1. BaCo12B6 [R-3m], compare: mixture: LDA against the same mixture LDA decomposition energy (compound minus competing-phase mixture) -159 meV atom⁻¹
2. Co4ZnAl3 [Im-3m], compare: mixture: LDA against the same mixture LDA decomposition energy (compound minus competing-phase mixture) -3 meV atom⁻¹
3. Tl2Cu2SnS4 [Ibam], compare: mixture: LDA against the same mixture LDA decomposition energy (compound minus competing-phase mixture) 46 meV atom⁻¹
4. Y2BiAs [R-3m], compare: mixture: LDA against the same mixture LDA decomposition energy (compound minus competing-phase mixture) 23 meV atom⁻¹
5. HfCo3B2 [P6/mmm], compare: mixture: LDA against the same mixture LDA decomposition energy (compound minus competing-phase mixture) -138 meV atom⁻¹
6. NaBiGe2O6 [R3], compare: mixture: LDA against the same mixture LDA decomposition energy (compound minus competing-phase mixture) 66 meV atom⁻¹
7. LiBPO4F [P21], compare: mixture: LDA against the same mixture LDA decomposition energy (compound minus competing-phase mixture) 34 meV atom⁻¹
8. cubic spinel CaFe2O4, compare: mixture: LDA against the same mixture LDA decomposition energy (compound minus competing-phase mixture) 95 meV atom⁻¹